Calculated properties

(100) orthorhombic NiZrGe₂ surface (space group Pmn2₁, orthorhombic), film thickness 5.9 Å by vdW-DF-cx => density of states within about 0.2 eV of the Fermi level 0.572 states/eV per atom
zinc blende ZnS (space group F4̄3m, cubic) by DFT (LDA) => lattice constant a 5.294 Å [experimental value: a = 5.42 Å (β)]
ordered In₀.₅Ga₀.₅Se, Pb-on-Ga substitution in a sheet, 1/9 substitution by DFT-PBEsol (remark: doubtful: the moment doesn't fit the electron count, so bands are partly filled on this k-mesh) => calculated widest gap near the Fermi level 0.889 eV, calculated gap between filled and empty levels 0.000 eV
rhombohedral AlCuPBr (space group R3m, rhombohedral), freestanding sheet, 4L by DFT (LDA) => density of states within about 0.2 eV of the Fermi level 0.460 states/eV per atom
hexagonal gallium(III) selenide (Ga₂Se₃) (space group P6₁22, hexagonal), (0001) facet, film thickness 9.6 Å by DFT-PBEsol => mean distance to the nearest neighbour 2.391 Å, distance between the film's outermost nuclei 7.133 Å, shortest distance between two atoms 2.347 Å
tetragonal PbMgO₂ (space group P4mm, tetragonal), freestanding sheet, 2L by r2SCAN+rVV10 (remark: doubtful: the cell may not be fully relaxed) => electron affinity 2.1 eV
In3GaSe4 (space group Pm), sheet, 2 layers by PBE+D3(BJ) => mean distance to the nearest neighbour 2.587 Å, height between the outermost atoms 13.60 Å, mean spacing of the layers 8.250 Å
(110) tetragonal Au₄Ti surface (space group I4/m, tetragonal), film thickness 13.7 Å by WC (remark: doubtful: it includes the strain energy of another functional's geometry) => surface energy 1.5 J/m²